Computed values

formula; space group; case; theory; remark; ⁶⁹Ga A-tensor eigenvalue of least magnitude [MHz]; intermediate-magnitude principal value of the ⁶⁹Ga hyperfine tensor [MHz]; largest-magnitude principal value of the ⁶⁹Ga hyperfine tensor [MHz]
wurtzite gallium(III) nitride; -; P_{N} center, charge +1, spin 1/2, about C1 symmetry, nucleus: Ga with 3 N at 1.91 to 1.93 Å and 1 P at 2.25 Å, 2.25 Å from the atom with the most spin; hybrid DFT (HSE06); the isotropic part lacks core polarization; -52.6; -90.3; -92.2
monoclinic gallia; -; F_{O}–Va_{Ga} center, charge 0, spin 1, on the Ga site with 4 O at a mean 1.84 Å and the O site with 3 Ga at a mean 1.91 Å, about C1 symmetry, nucleus: Ga with 4 O at 1.83 to 1.87 Å, 3.53 Å from the atom with the most spin; hybrid DFT (HSE06); the isotropic part lacks core polarization; -25.1; -26.6; -26.9
monoclinic InGaZnO₄ (IGZO); P2/m; W_{In}–Va_{Ga} center, Ga and Zn ordered in rows, charge +1, spin 1/2, on the In site with 6 O at a mean 2.19 Å, about C1 symmetry, nucleus: Ga with 5 O at 1.81 to 2.15 Å, 2.15 Å from the atom with the most spin; hybrid DFT (HSE06); "not fully relaxed; the isotropic part lacks core polarization"; -45.9; -46.2; -48.5